Simulation summary

DFT (r2SCAN) predicts that Ba2PI (space group R-3m) has a calculated E_g^dir of 1.56 eV.
DFT (r2SCAN) predicts that MoPO4·H2O (space group C2/c) has a compression modulus of 73 GPa.
DFT (r2SCAN) gives ScHgAl (space group P63/mmc) (remark: the magnetic order is undecided) a maximum atomic magnetic moment μ_max of 0.17 μB, a J_s of 0.00 T, an abs(P(E_F)) of 0.00 % and an energy advantage of parallel spin alignment over the best alternative arrangement of -1.3 meV per magnetic atom.
DFT (r2SCAN) predicts that GdInO2 (space group Pmmn) has a volume of 18.9 Å³ per atom.